Relaxed structures from a DFT study of Cr on Ga's site in GaAs (F-43m)

They can include metastable forms and reference structures, such as a clean host or a free molecule. Learned potentials proposed many of the starting structures, and made any amorphous part.

A periodic cell (As128CrGa127, charge +1, net moment 2 μB), relaxed in DD-r2SCAN (8.6% exact exchange):
256
Lattice="-11.3152 11.3152 11.3152 11.3152 -11.3152 11.3152 11.3152 11.3152 -11.3152" pbc="T T T"
Ga 11.297 8.479 -8.478
Ga 8.478 11.298 -8.478
As 7.07 7.07 -7.07
As 12.731 7.074 -7.073
As 9.899 9.9 -7.064
As 7.073 12.732 -7.073
Ga 5.654 5.654 -5.654
Ga 11.308 5.658 -5.657
Ga 8.48 8.48 -5.65
Ga 5.657 11.309 -5.657
As 7.07 4.242 -4.242
As 12.729 4.246 -4.245
As 4.242 7.071 -4.242
As 9.899 7.071 -4.24
As 7.071 9.9 -4.24
As 4.245 12.729 -4.245
Ga 5.659 2.826 -2.826
Ga 11.313 2.83 -2.83
Ga 16.965 2.835 -2.835
Ga 2.826 5.66 -2.826
Ga 8.484 5.655 -2.826
Ga 14.141 5.66 -2.83
Ga 5.655 8.485 -2.826
Ga 11.314 8.486 -2.826
Ga 2.83 11.314 -2.83
Ga 8.485 11.314 -2.826
Ga 5.66 14.141 -2.83
Ga 2.835 16.965 -2.835
As 1.406 1.407 -1.406
As 7.075 1.414 -1.414
As 12.728 1.415 -1.415
As 18.379 1.416 -1.415
As 4.241 4.242 -1.416
As 9.901 4.243 -1.414
As 15.555 4.244 -1.415
As 1.414 7.076 -1.414
As 7.069 7.07 -1.414
As 12.729 7.072 -1.413
As 4.243 9.902 -1.414
As 9.899 9.9 -1.413
As 1.415 12.729 -1.415
As 7.072 12.729 -1.414
As 4.244 15.556 -1.415
As 1.415 18.379 -1.415
Cr 0 0 0
Ga 5.666 0 0
Ga 11.315 0 0
Ga 16.964 0 0
Ga 2.836 2.837 0.018
Ga 8.489 2.83 0.001
Ga 14.141 2.829 -0.001
Ga 0 5.666 0
Ga 5.657 5.658 0.007
Ga 11.315 5.658 0
Ga 2.829 8.489 0.001
Ga 8.485 8.485 0.002
Ga 0 11.315 0
Ga 5.657 11.315 0
Ga 2.829 14.141 -0.001
Ga 0 16.964 0
As 1.406 -1.406 1.407
As 7.075 -1.414 1.414
As 12.728 -1.415 1.416
As 18.379 -1.415 1.416
As -1.407 1.406 1.407
As 4.251 1.416 1.416
As 9.901 1.415 1.416
As 15.554 1.414 1.414
As 7.074 4.244 1.416
As 12.728 4.243 1.414
As 1.415 4.251 1.416
As -1.415 7.076 1.414
As 4.244 7.075 1.416
As 9.901 7.072 1.414
As 1.415 9.902 1.416
As 7.072 9.901 1.414
As -1.416 12.729 1.416
As 4.243 12.729 1.414
As 1.414 15.555 1.414
As -1.416 18.379 1.416
Ga 5.659 -2.826 2.826
Ga 11.313 -2.83 2.83
Ga 16.965 -2.835 2.835
Ga 2.836 0.018 2.837
Ga 8.489 0.001 2.83
Ga 14.141 -0.001 2.83
Ga 0.017 2.837 2.837
Ga 5.665 2.835 2.835
Ga 11.316 2.83 2.83
Ga 16.97 2.826 2.826
Ga -2.826 5.66 2.826
Ga 2.835 5.665 2.835
Ga 8.489 5.66 2.831
Ga 14.145 5.655 2.826
Ga 0.001 8.489 2.83
Ga 5.66 8.489 2.831
Ga 11.316 8.486 2.826
Ga -2.83 11.314 2.83
Ga 2.83 11.317 2.83
Ga 8.485 11.316 2.826
Ga -0.001 14.141 2.83
Ga 5.655 14.146 2.826
Ga -2.835 16.965 2.835
Ga 2.825 16.971 2.826
As 7.07 -4.242 4.242
As 12.729 -4.245 4.246
As 4.241 -1.416 4.242
As 9.901 -1.414 4.244
As 15.555 -1.415 4.244
As 7.074 1.416 4.245
As 12.728 1.414 4.243
As -1.417 4.242 4.242
As 4.245 4.245 4.246
As 9.901 4.246 4.246
As 15.559 4.242 4.242
As -4.242 7.071 4.242
As 1.415 7.075 4.245
As 7.073 7.073 4.245
As 12.73 7.071 4.241
As -1.414 9.902 4.244
As 4.245 9.901 4.246
As 9.901 9.901 4.24
As -4.246 12.729 4.246
As 1.414 12.729 4.244
As 7.071 12.731 4.241
As -1.416 15.556 4.244
As 4.242 15.56 4.242
As 1.415 1.416 4.251
Ga 5.654 -5.654 5.655
Ga 11.308 -5.657 5.658
Ga 2.826 -2.826 5.66
Ga 8.484 -2.826 5.655
Ga 14.141 -2.83 5.66
Ga 0 0 5.666
Ga 5.657 0.007 5.658
Ga 11.315 0 5.658
Ga -2.826 2.826 5.66
Ga 2.835 2.835 5.665
Ga 8.489 2.831 5.661
Ga 14.145 2.826 5.655
Ga -5.655 5.654 5.655
Ga 0.006 5.658 5.658
Ga 5.66 5.661 5.661
Ga 11.321 5.658 5.658
Ga -2.826 8.485 5.655
Ga 2.83 8.489 5.661
Ga 8.489 8.489 5.656
Ga -5.658 11.309 5.658
Ga 0 11.315 5.658
Ga 5.657 11.322 5.658
Ga -2.831 14.141 5.66
Ga 2.825 14.146 5.655
As 7.07 -7.07 7.07
As 12.731 -7.073 7.074
As 4.242 -4.242 7.071
As 9.899 -4.24 7.071
As 1.414 -1.414 7.076
As 7.069 -1.414 7.07
As 12.729 -1.414 7.072
As -1.415 1.414 7.076
As 4.244 1.415 7.075
As 9.901 1.414 7.072
As -4.242 4.242 7.071
As 1.415 4.244 7.075
As 7.073 4.245 7.074
As 12.73 4.24 7.071
As -7.07 7.07 7.07
As -1.414 7.07 7.07
As 4.244 7.073 7.074
As 9.898 7.074 7.074
As -4.241 9.9 7.071
As 1.413 9.901 7.072
As 7.073 9.899 7.074
As -7.074 12.732 7.074
As -1.414 12.729 7.072
As 4.24 12.731 7.071
Ga 11.297 -8.478 8.479
Ga 8.48 -5.65 8.48
Ga 5.655 -2.826 8.485
Ga 11.314 -2.826 8.486
Ga 2.829 0.001 8.489
Ga 8.485 0.002 8.485
Ga 0.001 2.83 8.489
Ga 5.66 2.831 8.49
Ga 11.316 2.826 8.486
Ga -2.826 5.655 8.485
Ga 2.83 5.66 8.49
Ga 8.489 5.656 8.49
Ga -5.651 8.48 8.48
Ga 0.001 8.485 8.485
Ga 5.655 8.489 8.49
Ga 11.332 8.479 8.479
Ga -8.479 11.298 8.479
Ga -2.826 11.314 8.486
Ga 2.826 11.316 8.486
Ga 8.478 11.333 8.479
As 9.899 -7.064 9.9
As 7.071 -4.24 9.9
As 4.243 -1.414 9.902
As 9.899 -1.413 9.9
As 1.415 1.416 9.902
As 7.072 1.414 9.901
As -1.414 4.243 9.902
As 4.245 4.246 9.901
As 9.901 4.24 9.901
As -4.241 7.071 9.9
As 1.413 7.072 9.901
As 7.073 7.074 9.899
As -7.065 9.9 9.9
As -1.414 9.9 9.9
As 4.239 9.901 9.901
As 9.908 9.909 9.909
Ga 8.478 -8.479 11.298
Ga 5.657 -5.657 11.309
Ga 2.83 -2.83 11.314
Ga 8.485 -2.826 11.314
Ga 0 0 11.315
Ga 5.657 0 11.315
Ga -2.83 2.83 11.314
Ga 2.83 2.83 11.317
Ga 8.485 2.826 11.316
Ga -5.658 5.657 11.309
Ga 0 5.658 11.315
Ga 5.657 5.658 11.322
Ga -8.479 8.479 11.298
Ga -2.826 8.486 11.314
Ga 2.826 8.486 11.316
Ga 8.478 8.479 11.333
As 7.073 -7.073 12.732
As 4.245 -4.246 12.729
As 1.415 -1.415 12.729
As 7.071 -1.414 12.73
As -1.416 1.415 12.729
As 4.243 1.414 12.729
As -4.246 4.246 12.729
As 1.414 4.243 12.729
As 7.071 4.24 12.731
As -7.074 7.074 12.732
As -1.414 7.072 12.729
As 4.24 7.071 12.731
Ga 5.66 -2.831 14.141
Ga 2.829 -0.001 14.141
Ga -0.001 2.83 14.141
Ga 5.655 2.826 14.146
Ga -2.831 5.66 14.141
Ga 2.825 5.655 14.146
As 4.244 -1.415 15.556
As 1.414 1.414 15.555
As -1.416 4.244 15.556
As 4.242 4.242 15.56
Ga 2.835 -2.835 16.966
Ga 0 0 16.965
Ga -2.835 2.835 16.966
Ga 2.825 2.826 16.971
As 1.415 -1.415 18.38
As -1.416 1.416 18.38

A periodic cell (As128CrGa127, net moment 3 μB), relaxed in DD-r2SCAN (8.6% exact exchange):
256
Lattice="-11.3152 11.3152 11.3152 11.3152 -11.3152 11.3152 11.3152 11.3152 -11.3152" pbc="T T T"
Ga 11.337 8.503 -8.481
Ga 8.497 11.311 -8.497
As 7.071 7.076 -7.072
As 12.735 7.072 -7.065
As 9.904 9.903 -7.069
As 7.078 12.727 -7.078
Ga 5.657 5.658 -5.658
Ga 11.314 5.66 -5.655
Ga 8.486 8.489 -5.656
Ga 5.66 11.313 -5.66
As 7.069 4.242 -4.242
As 12.728 4.245 -4.242
As 4.24 7.066 -4.24
As 9.899 7.073 -4.241
As 7.07 9.9 -4.241
As 4.245 12.731 -4.245
Ga 5.655 2.826 -2.826
Ga 11.314 2.829 -2.829
Ga 16.963 2.832 -2.833
Ga 2.825 5.647 -2.825
Ga 8.484 5.657 -2.828
Ga 14.142 5.658 -2.826
Ga 5.654 8.483 -2.828
Ga 11.314 8.487 -2.827
Ga 2.829 11.316 -2.829
Ga 8.483 11.316 -2.827
Ga 5.654 14.149 -2.829
Ga 2.821 16.992 -2.821
As 1.382 1.386 -1.382
As 7.074 1.413 -1.415
As 12.728 1.414 -1.415
As 4.236 4.23 -1.409
As 9.901 4.243 -1.415
As 15.554 4.243 -1.413
As 1.413 7.065 -1.413
As 7.067 7.068 -1.414
As 12.728 7.073 -1.413
As 4.241 9.9 -1.415
As 9.897 9.901 -1.414
As 1.414 12.733 -1.415
As 7.068 12.732 -1.414
As 4.238 15.568 -1.416
As 1.406 18.417 -1.407
Ga 5.661 0.001 0.005
Ga 11.315 -0.002 0
Ga 2.821 2.806 0.008
Ga 8.488 2.828 -0.001
Ga 14.142 2.828 0.001
Ga 19.809 2.805 -0.007
Ga -0.001 5.647 0
Ga 5.653 5.65 0.001
Ga 11.315 5.658 0
Ga 16.977 5.65 -0.001
Ga 2.826 8.483 -0.002
Ga 8.483 8.485 0
Ga -0.001 11.317 0
Ga 5.653 11.317 -0.001
Ga 2.826 14.151 -0.001
Ga -0.001 16.988 0
Cr -0.001 22.512 0
As 7.076 -1.415 1.417
As 12.728 -1.415 1.417
As -1.382 1.386 1.383
As 4.255 1.413 1.428
As 9.901 1.414 1.415
As 15.556 1.413 1.415
As 1.416 4.235 1.416
As 7.075 4.243 1.414
As 12.728 4.243 1.415
As 18.393 4.229 1.409
As -1.414 7.065 1.414
As 4.24 7.068 1.412
As 9.901 7.073 1.413
As 1.408 9.898 1.409
As 7.068 9.901 1.412
As -1.416 12.733 1.415
As 4.238 12.733 1.411
As 1.412 15.567 1.413
As -1.407 18.417 1.407
As 1.488 -1.37 1.49
Ga 5.667 -2.83 2.836
Ga 11.315 -2.83 2.832
Ga 16.971 -2.827 2.828
Ga 8.489 0 2.832
Ga 14.142 0.001 2.832
Ga 0.007 2.806 2.822
Ga 5.666 2.832 2.833
Ga 11.315 2.829 2.829
Ga 16.974 2.826 2.827
Ga -2.826 5.647 2.826
Ga 2.828 5.653 2.829
Ga 8.487 5.658 2.826
Ga 14.145 5.657 2.828
Ga -0.003 8.483 2.827
Ga 5.653 8.485 2.823
Ga 11.315 8.487 2.827
Ga -2.83 11.316 2.829
Ga 2.817 11.318 2.817
Ga 8.483 11.315 2.826
Ga 5.654 14.147 2.824
Ga -0.002 14.151 2.827
Ga -2.822 16.992 2.822
Ga 2.829 16.975 2.83
Ga 2.896 0.002 2.897
As 7.078 -4.246 4.247
As 12.728 -4.247 4.248
As 9.903 -1.414 4.247
As 15.556 -1.415 4.245
As 7.079 1.416 4.25
As 12.729 1.417 4.247
As -1.41 4.23 4.237
As 4.244 4.242 4.245
As 9.901 4.245 4.243
As 15.56 4.242 4.243
As -4.241 7.066 4.241
As 1.411 7.068 4.24
As 7.068 7.069 4.236
As 12.73 7.073 4.242
As -1.415 9.9 4.241
As 4.224 9.898 4.224
As 9.898 9.9 4.239
As -4.246 12.731 4.245
As 1.41 12.733 4.239
As 7.065 12.731 4.236
As -1.416 15.568 4.239
As 4.242 15.559 4.243
As 4.288 -1.423 4.289
As 1.427 1.413 4.256
Ga 8.479 8.485 5.648
Ga 5.628 11.318 5.629
Ga 5.658 -5.658 5.658
Ga 2.835 -2.83 5.668
Ga 8.491 -2.831 5.662
Ga 14.143 -2.832 5.661
Ga 0.004 0.001 5.662
Ga 5.686 0.003 5.687
Ga 11.316 0.001 5.661
Ga -2.827 2.826 5.656
Ga 2.832 2.832 5.667
Ga 8.491 2.831 5.661
Ga 14.144 2.834 5.661
Ga -5.659 5.658 5.658
Ga 0 5.651 5.654
Ga 5.656 5.657 5.657
Ga 11.316 5.659 5.655
Ga -2.829 8.484 5.655
Ga 2.823 8.485 5.653
Ga -5.661 11.313 5.66
Ga -0.002 11.317 5.654
Ga 11.31 11.316 5.654
Ga -2.83 14.149 5.655
Ga 2.823 14.147 5.655
As 7.026 9.892 7.026
As 4.246 -4.246 7.079
As 9.903 -4.248 7.075
As 1.416 -1.415 7.077
As 7.09 -1.417 7.091
As 12.729 -1.415 7.074
As -1.415 1.413 7.075
As 4.249 1.416 7.08
As 9.904 1.418 7.077
As -4.243 4.242 7.07
As 1.413 4.243 7.076
As 7.072 4.244 7.072
As 12.73 4.253 7.076
As -7.073 7.076 7.072
As -1.414 7.068 7.068
As 4.235 7.069 7.068
As 9.894 7.072 7.065
As -4.242 9.9 7.071
As 1.411 9.901 7.069
As 12.724 9.902 7.069
As -7.079 12.727 7.079
As -1.415 12.732 7.069
As 4.235 12.731 7.066
As 9.887 12.728 7.06
As 7.07 15.557 7.071
Ga 8.418 11.316 8.419
Ga 8.486 -5.663 8.487
Ga 5.661 -2.831 8.492
Ga 11.317 -2.832 8.489
Ga 2.831 0 8.49
Ga 8.497 0.003 8.498
Ga -0.002 2.828 8.488
Ga 5.66 2.831 8.491
Ga 11.316 2.836 8.489
Ga -2.829 5.657 8.485
Ga 2.826 5.658 8.488
Ga 8.484 5.66 8.485
Ga -5.657 8.489 8.487
Ga -0.001 8.485 8.483
Ga 5.647 8.485 8.48
Ga 11.292 8.503 8.481
Ga -8.498 11.311 8.497
Ga -2.828 11.316 8.484
Ga 2.825 11.315 8.483
As 9.826 9.944 9.826
As 9.899 -7.08 9.899
As 7.074 -4.248 9.904
As 4.246 -1.414 9.904
As 9.906 -1.417 9.906
As 1.414 1.414 9.902
As 7.076 1.418 9.905
As -1.415 4.243 9.902
As 4.242 4.245 9.902
As 9.902 4.252 9.903
As -4.242 7.073 9.9
As 1.412 7.073 9.902
As 7.064 7.072 9.895
As -7.07 9.903 9.905
As -1.414 9.901 9.898
As 4.238 9.9 9.899
As 7.06 12.728 9.888
Ga 2.831 -2.83 11.316
Ga 8.488 -2.832 11.318
Ga -0.001 -0.002 11.315
Ga 5.661 0.001 11.317
Ga -2.83 2.829 11.315
Ga 2.829 2.829 11.316
Ga 8.488 2.836 11.317
Ga -5.656 5.66 11.314
Ga -0.001 5.658 11.315
Ga 5.655 5.66 11.316
Ga -8.482 8.503 11.338
Ga -2.828 8.487 11.314
Ga 2.827 8.487 11.316
Ga 8.48 8.503 11.293
Ga 5.653 11.316 11.311
As 4.247 -4.247 12.729
As 1.417 -1.415 12.729
As 7.073 -1.415 12.73
As -1.416 1.414 12.729
As 4.246 1.417 12.73
As -4.243 4.245 12.729
As 1.414 4.243 12.729
As 7.076 4.253 12.731
As -7.066 7.073 12.735
As -1.414 7.073 12.729
As 4.241 7.073 12.731
As 7.069 9.903 12.725
Ga 5.66 -2.832 14.143
Ga 2.831 0.001 14.143
Ga 0 2.828 14.142
Ga 5.66 2.834 14.144
Ga -2.827 5.658 14.143
Ga 2.828 5.657 14.146
As 4.244 -1.415 15.557
As 1.414 1.413 15.556
As -1.414 4.243 15.554
As 4.242 4.242 15.561
Ga 2.827 -2.827 16.972
Ga -2.833 2.832 16.964
Ga 2.826 2.826 16.974
Ga -0.001 5.65 16.977
As 1.409 4.23 18.394
Ga -0.008 2.806 19.809

A periodic cell (As128CrGa127, charge -1, net moment 4 μB), relaxed in DD-r2SCAN (8.6% exact exchange):
256
Lattice="-11.3152 11.3152 11.3152 11.3152 -11.3152 11.3152 11.3152 11.3152 -11.3152" pbc="T T T"
As 9.903 12.724 -9.894
Ga 11.321 8.483 -8.478
Ga 8.53 11.297 -8.441
As 7.071 7.076 -7.064
As 12.736 7.067 -7.066
As 7.077 12.724 -7.068
As 9.941 9.895 -7.03
Ga 5.662 5.662 -5.656
Ga 11.319 5.653 -5.652
Ga 8.493 8.483 -5.65
Ga 8.481 14.137 -5.656
Ga 14.15 8.477 -5.647
As 7.07 4.243 -4.241
As 4.243 7.074 -4.241
As 9.905 7.067 -4.235
As 15.56 7.056 -4.235
As 7.073 9.901 -4.241
As 4.239 12.729 -4.241
As 7.069 15.556 -4.241
Ga 5.658 2.827 -2.829
Ga 11.313 2.822 -2.824
Ga 14.157 5.626 -2.814
Ga 2.831 5.659 -2.829
Ga 8.486 5.655 -2.825
Ga 5.658 8.488 -2.828
Ga 11.324 8.477 -2.821
Ga 8.49 11.312 -2.828
Ga 5.655 14.141 -2.828
Ga 2.826 16.974 -2.825
As 4.243 4.242 -1.414
As 9.898 4.24 -1.413
As 15.565 4.197 -1.406
As 1.415 7.071 -1.414
As 7.071 7.073 -1.413
As 12.737 7.056 -1.411
As 4.241 9.902 -1.414
As 9.906 9.898 -1.412
As 7.072 12.727 -1.414
As 4.242 15.557 -1.413
As 1.415 18.389 -1.413
Ga 5.656 0 0
Ga 11.316 0 0
Cr 16.973 -0.001 -0.001
Ga 22.627 0 0
Ga 2.828 2.826 -0.001
Ga 8.485 2.826 0.002
Ga 14.148 2.787 0.037
Ga 19.796 2.788 -0.036
Ga 16.972 5.623 0
Ga 5.656 5.657 0
Ga 11.313 5.652 0.006
Ga 2.827 8.487 -0.001
Ga 8.486 8.487 0.002
Ga 14.148 8.473 0.003
Ga 5.656 11.315 0
Ga 2.827 14.142 0.002
Ga 0 16.977 0.006
As 1.415 -1.414 1.417
As 7.071 -1.413 1.416
As 12.724 -1.41 1.421
As 4.242 1.412 1.416
As 9.898 1.414 1.417
As 1.415 4.24 1.414
As 7.07 4.242 1.415
As 12.721 4.238 1.415
As 18.378 4.197 1.407
As 4.242 7.073 1.414
As 9.898 7.071 1.414
As 15.56 7.054 1.413
As 1.407 9.898 1.413
As 7.072 9.903 1.415
As 4.241 12.727 1.415
As 1.415 15.558 1.414
As 7.071 15.557 1.414
As -1.409 18.392 1.415
As 18.438 -1.367 1.467
As 15.506 1.365 1.466
Ga 5.657 -2.828 2.83
Ga 11.313 -2.823 2.825
Ga 17.007 -2.789 2.825
Ga 2.828 -0.003 2.834
Ga 8.485 0.002 2.834
Ga -0.001 2.822 2.825
Ga 5.655 2.827 2.83
Ga 11.307 2.831 2.837
Ga 16.935 2.787 2.824
Ga 14.14 5.645 2.832
Ga 2.826 5.655 2.826
Ga 8.482 5.659 2.83
Ga -0.011 8.477 2.822
Ga 5.655 8.488 2.829
Ga 11.316 8.484 2.828
Ga 2.823 11.312 2.829
Ga 8.49 11.317 2.829
Ga -0.003 14.146 2.828
Ga 5.658 14.141 2.829
Ga -2.827 16.985 2.832
Ga 2.831 16.97 2.83
Ga 14.098 0.017 2.874
As 7.07 -4.244 4.242
As 12.73 -4.235 4.242
As 9.895 -1.415 4.249
As 15.551 -1.41 4.248
As 1.418 1.414 4.249
As -1.417 4.235 4.242
As 4.242 4.243 4.242
As 9.892 4.247 4.249
As 1.408 7.067 4.236
As 7.07 7.074 4.242
As 12.729 7.068 4.243
As -1.435 9.895 4.224
As 4.239 9.901 4.242
As 9.905 9.9 4.239
As 1.408 12.73 4.239
As 7.073 12.729 4.242
As -1.416 15.561 4.244
As 4.243 15.556 4.242
As 4.244 -1.418 4.25
As 7.069 1.417 4.25
As 12.687 1.419 4.285
As 15.557 4.238 4.251
Ga -2.837 8.477 5.648
Ga -0.027 11.313 5.632
Ga 11.319 -5.654 5.653
Ga 8.484 -2.831 5.66
Ga 14.147 -2.823 5.659
Ga 0.025 -0.002 5.684
Ga 5.656 0 5.665
Ga 11.288 0.002 5.684
Ga 16.972 0 5.656
Ga 2.829 2.831 5.66
Ga 8.478 2.837 5.668
Ga 14.135 2.831 5.665
Ga -0.006 5.653 5.653
Ga 5.651 5.662 5.657
Ga 11.309 5.662 5.663
Ga 16.966 5.652 5.659
Ga 2.82 8.483 5.651
Ga 8.481 8.492 5.658
Ga 14.144 8.484 5.656
Ga 5.656 11.315 5.66
Ga -2.832 14.146 5.656
Ga 2.832 14.137 5.657
As 1.372 9.895 7.031
As 12.736 -7.068 7.067
As 9.9 -4.247 7.073
As 1.433 -1.42 7.092
As 7.068 -1.419 7.078
As 12.723 -1.415 7.077
As -1.41 1.414 7.077
As 4.245 1.418 7.078
As 9.88 1.419 7.092
As 1.413 4.246 7.073
As 12.723 4.247 7.08
As 7.068 4.258 7.081
As -7.073 7.071 7.074
As -1.423 7.067 7.067
As 4.241 7.076 7.065
As 9.898 7.08 7.074
As -4.246 9.898 7.066
As 7.077 9.905 7.069
As -1.42 12.73 7.067
As 4.236 12.724 7.069
As 1.415 15.55 7.074
As 7.071 15.554 7.065
Ga 2.782 11.297 8.442
Ga 8.53 11.332 8.442
Ga 8.488 -5.67 8.484
Ga 5.659 -2.842 8.492
Ga 11.312 -2.831 8.489
Ga 2.84 0 8.499
Ga 8.473 -0.001 8.499
Ga 14.138 0.002 8.487
Ga 0.001 2.831 8.489
Ga 5.654 2.841 8.492
Ga 11.304 2.837 8.494
Ga -2.834 5.655 8.486
Ga 2.825 5.67 8.484
Ga 8.471 5.688 8.501
Ga -5.66 8.487 8.486
Ga -0.008 8.483 8.479
Ga 5.62 8.526 8.492
Ga 11.314 8.492 8.491
Ga -2.831 11.312 8.482
Ga 5.692 14.104 8.491
As 4.189 9.947 9.849
As 7.124 12.683 9.849
As 9.907 -7.077 9.901
As 7.068 -4.261 9.904
As 4.248 -1.422 9.907
As 9.894 -1.419 9.904
As 1.419 1.418 9.904
As 7.065 1.421 9.907
As 12.722 1.417 9.903
As -1.417 4.243 9.902
As 4.244 4.26 9.904
As 9.891 4.258 9.904
As -4.246 7.073 9.901
As 1.406 7.076 9.901
As 7.063 7.117 9.909
As -7.073 9.902 9.9
As -1.418 9.901 9.899
As 9.903 9.905 9.895
As -9.9 12.729 9.899
As -4.244 12.727 9.9
As 1.409 12.724 9.895
Ga 11.315 -5.663 11.311
Ga 8.48 -2.842 11.314
Ga 0.005 -0.001 11.316
Ga 5.656 0 11.316
Ga 11.307 0 11.316
Ga -2.829 2.827 11.315
Ga 2.832 2.841 11.314
Ga 8.48 2.841 11.318
Ga -5.659 5.657 11.316
Ga -0.003 5.662 11.31
Ga 5.656 5.691 11.316
Ga -8.488 8.488 11.317
Ga -2.83 8.488 11.314
Ga 2.832 8.526 11.28
Ga 8.48 8.527 11.352
As 9.891 -4.259 12.728
As 1.419 -1.419 12.727
As 7.065 -1.422 12.724
As -1.409 1.417 12.728
As 4.248 1.421 12.724
As 9.894 1.418 12.727
As 1.421 4.258 12.727
As 7.068 4.26 12.728
As -7.072 7.073 12.73
As -1.418 7.074 12.729
As 4.25 7.117 12.722
Ga 8.47 -5.689 14.13
Ga 5.654 -2.842 14.14
Ga 2.84 -0.001 14.132
Ga 8.473 0 14.132
Ga 0.009 2.837 14.137
Ga 5.658 2.841 14.14
Ga -2.829 5.659 14.141
Ga 2.842 5.688 14.13
As 1.433 1.419 15.539
As 7.068 -4.259 15.551
As 4.245 -1.419 15.553
As 7.068 1.418 15.553
As -1.41 4.247 15.551
As 4.245 4.258 15.551
Ga 0.025 0.002 16.947
Ga 5.656 0 16.967
Ga -2.822 2.831 16.967
Ga 2.835 2.837 16.963
Ga -5.654 5.653 16.972
As -1.374 1.419 18.346
As 1.418 -1.415 18.382
As 4.244 1.417 18.381
Ga 2.828 0.002 19.797
Ga 0.006 2.831 19.794
